DFT results

Calculations on NaSe4Ta2 (#44) with r2SCAN yield a net spin moment of 0.00 Bohr magnetons per atom.

Calculations on kalsilite (AlKO4Si) (#173) with r2SCAN+rVV10 yield a net spin moment of 0.00 Bohr magnetons per atom.

Calculations on copper(I) oxide (#224) with optB86b-vdW yield a net spin moment of 0.00 Bohr magnetons per atom.

With PBEsol, we obtain for Sr2ThS3 (P-3m1) a net spin moment of 0.00 Bohr magnetons per atom.

Calculations on PrCdCo2O6 (R32) with r2SCAN (remark: 4f moments left out; the magnetic order is undecided) yield a net spin moment of 0.36 Bohr magnetons per atom.

Calculations on NaNiSe (#129) with r2SCAN yield a net spin moment of 0.33 Bohr magnetons per atom.

With r2SCAN+rVV10, we obtain for Br2In2S4Zr (#12) a net spin moment of 0.00 Bohr magnetons per atom.

With r2SCAN, we obtain for CuLi3Pd2 (#164) a net spin moment of 0.00 Bohr magnetons per atom.

Calculations on potassium chloride with HSE06 yield a net spin moment of 0.00 Bohr magnetons per atom.

Calculations on AgAl2AsTe2 (I-4m2) with r2SCAN+rVV10 yield a net spin moment of 0.00 Bohr magnetons per atom.

Calculations on Bi2Po2SnTe2 (#166) with r2SCAN+rVV10 yield a net spin moment of 0.00 Bohr magnetons per atom.

With r2SCAN, we obtain for Br3GeLi (#1) a net spin moment of 0.00 Bohr magnetons per atom.

With r2SCAN, we obtain for Mg3Ga5 (P4/mmm) a net spin moment of 0.00 Bohr magnetons per atom.

Calculations on BeClN3 (#52) with r2SCAN+rVV10 yield a net spin moment of 0.00 Bohr magnetons per atom.

With r2SCAN, we obtain for Re3AlSi3B2 (Amm2) a net spin moment of 0.00 Bohr magnetons per atom.

With PBEsol, we obtain for BaPt2 (Fd-3m) a net spin moment of 0.00 Bohr magnetons per atom.

With r2SCAN, we obtain for HfLuReW3 (#160) a net spin moment of 0.00 Bohr magnetons per atom.

Calculations on Al7Ga2V3 (#139) with r2SCAN yield a net spin moment of 0.00 Bohr magnetons per atom.

With r2SCAN+rVV10, we obtain for PbBiO2Cl (I4mm) a net spin moment of 0.00 Bohr magnetons per atom.

With r2SCAN+rVV10, we obtain for As2Ba2Bi (#71) a net spin moment of 0.00 Bohr magnetons per atom.

With r2SCAN+rVV10, we obtain for As3Na2Ni3 (#187) a net spin moment of 0.00 Bohr magnetons per atom.

With r2SCAN+rVV10, we obtain for AgAlAu7Cu2O2 (#156) a net spin moment of 0.00 Bohr magnetons per atom.

With r2SCAN, we obtain for BaGa (Pm-3m) a net spin moment of 0.00 Bohr magnetons per atom.

Calculations on silver aluminum oxide (#122) with r2SCAN yield a net spin moment of 0.00 Bohr magnetons per atom.